Computed values

According to transition-state theory on r2SCAN+rVV10 (no better than guessing on published processes), the initial uptake of (cyclopentadienyl)tris(dimethylamido)hafnium after the inhibitor pyrrole (100 Pa; a layer with a one-molecule gap in each cell wherever it stays) on clean copper (111) versus OH-terminated amorphous SiO2 (4.1 OH/nm²) (precursor at 10 Pa) (remark: this method missed its lab check on sticking probabilities; first steps on ideal surfaces, not a film's selectivity; one patch of a glass that a learned potential made; the slab has a lower form; this approach missed its lab check on selectivity; uptake on Cu(111) is rough; uptake on SiO2 is rough) has a log10 of the relative uptake rate on Cu(111) versus SiO2 at 150 °C of -0.6, a log10 of the relative uptake rate on Cu(111) versus SiO2 at 250 °C of -1.7 and a log10 of the relative uptake rate on Cu(111) versus SiO2 at 350 °C of -2.4.